Computed values

Calculations on BiNa$_2$SbS$_3$Te [#8] (m/n superlattice, m = 1, n = 1) with PBE yield a mean interatomic distance between bismuth and its 6 nearest neighbouring atoms of 2.949 Å and a mean interatomic distance between antimony and its 6 nearest neighbouring atoms of 2.855 Å.

Calculations on Co2Pd2BiSbAs2 [Pmm2] (1 + 1 superlattice) with r2SCAN yield a mean interatomic distance between bismuth and its 6 nearest neighbouring atoms of 2.694 Å.